Computed values

1. BaPtZn3 [Pm-3m, cubic]: r²SCAN lattice parameter along the a axis 4.890 Å, ρ 7.506 g/cc, ⟨dNN⟩ 2.648 Å
2. Fe4CoPd2Ni [P4/mmm]: GGA-PBEsol lattice parameter along the a axis 5.135 Å, lattice parameter c 3.641 Å, ρ 9.578 g/cc, ⟨dNN⟩ 2.556 Å
3. ordered Hf0.5Zr0.5S1.75Se0.25 [P3m1, trigonal], uniaxial strain ε = +2% along [0001]: HSE06+D3 lattice parameter along the a axis 3.651 Å, lattice parameter c 24.72 Å, ρ 4.904 g/cc, ⟨dNN⟩ 2.555 Å, d_min(Zr–first shell) 2.541 Å, maximum first-shell bond length around zirconium 2.672 Å
4. Sr2NiO4 [I4/mmm, tetragonal], magnetic ordering: ferromagnetic: GGA-PBEsol lattice parameter along the a axis 3.783 Å, lattice parameter c 12.27 Å, ρ 5.636 g/cc, ⟨dNN⟩ 2.066 Å
5. BaMgNi5P2 [P4/mmm, tetragonal]: GGA-PBEsol lattice parameter along the a axis 3.946 Å, lattice parameter c 8.797 Å, ρ 6.269 g/cc, ⟨dNN⟩ 2.376 Å
6. MoRu5Si4 [P4/mmm, tetragonal]: GGA-PBEsol lattice parameter along the a axis 2.884 Å, lattice parameter c 15.25 Å, ρ 9.340 g/cc, ⟨dNN⟩ 2.505 Å
7. As8Te3 [R-3m, rhombohedral], 2 GPa: r2SCAN+D3(BJ) lattice parameter along the a axis 3.865 Å, lattice parameter c 58.77 Å, ρ 6.434 g/cc, ⟨dNN⟩ 2.665 Å, d_min(As–first shell) 2.549 Å, maximum first-shell bond length around arsenic 2.926 Å
8. ordered Ga0.8Al0.2P [I-4m2, tetragonal], 6 GPa: r²SCAN lattice parameter along the a axis 3.784 Å, lattice parameter c 26.71 Å, ρ 4.002 g/cc, ⟨dNN⟩ 2.315 Å, d_min(P–first shell) 2.314 Å, maximum first-shell bond length around phosphorus 2.319 Å